Simulation summary

Compound; Method; net magnetization [μB/atom]
monoclinic Ni3Ta; BEEF-vdW; 0.00